Computed values

r²SCAN gives PtGaO2 in R-3m a magnetic moment of 0.0 μB per atom.
r²SCAN gives MoTeO6 in P-1 a magnetic moment of 0.0 μB per atom.
HSE gives CsSbO(OH)4 in P-1 a magnetic moment of 0.0 μB per atom.
r2SCAN+rVV10 predicts that CaIBr in Pnma has a magnetic moment of 0.0 μB per atom.
r²SCAN gives Tl3ScCl6 in Fm-3m a magnetic moment of 0.0 μB per atom.
r²SCAN predicts that Ti3C2N in P6_3/mmc has a magnetic moment of 0.0 μB per atom.
r²SCAN gives BaAg2P2 in I4/mmm a magnetic moment of 0.0 μB per atom.
GGA-PBEsol gives Cu2Ge in P4/nmm a magnetic moment of 0.0 μB per atom.
r²SCAN gives Nb2MoSi2 in C2/m a magnetic moment of 0.0 μB per atom.
r2SCAN+rVV10 predicts that Pr3NbSb5 in P6_3/mcm (remark: 4f moments left out) has a magnetic moment of 0.0 μB per atom.
r²SCAN predicts that SmNbO4 in C2/c (remark: 4f moments left out) has a magnetic moment of 0.0 μB per atom.
r²SCAN gives KVWO6 in P4_1 a magnetic moment of 0.0 μB per atom.
r²SCAN predicts that CoNi4Ga6 in P4/mmm has a magnetic moment of 0.0 μB per atom.
r²SCAN predicts that Na3Cu3P2 in R-3m has a magnetic moment of 0.0 μB per atom.
r²SCAN predicts that Sc2In4O9 in P-3c1 has a magnetic moment of 0.0 μB per atom.
r²SCAN gives Ni3CdZn2 in R3m a magnetic moment of 0.0 μB per atom.
r²SCAN predicts that CsScV2O7 in R3m has a magnetic moment of 0.0 μB per atom.
r²SCAN gives CaMg2Sb2 in P-3m1 a magnetic moment of 0.0 μB per atom.
r2SCAN+D4 gives chalcopyrite CdGeAs2 in I-42d a magnetic moment of 0.0 μB per atom.
r²SCAN predicts that InRhO3 in Pnma has a magnetic moment of 0.0 μB per atom.
r2SCAN+rVV10 predicts that chalcopyrite ZnSiP2 in I-42d has a magnetic moment of 0.0 μB per atom.
r2SCAN+rVV10 predicts that Ba4Pb3 in I-43d has a magnetic moment of 0.0 μB per atom.
r²SCAN predicts that PtTl2 in Fm-3m has a magnetic moment of 0.0 μB per atom.
rev-vdW-DF2 gives CdTaS2 in P-6m2 a magnetic moment of 0.0 μB per atom.